Computed values

Ti2SiGe in P2/m, -1.5% biaxial strain in the (001) plane / PET-OMAD-S (machine-learned potential) / elastic strain energy: 4.616 meV per atom / half-trace of the in-plane stress tensor (compression negative): -3.370 GPa
2H-tin disulfide in P-3m1, No. 164, ε_[1-100] = -1.2%, uniaxial / PBE+D3(BJ) / elastic strain energy: 1.172 meV per atom / uniaxial stress (+ tensile, − compressive): -1.394 GPa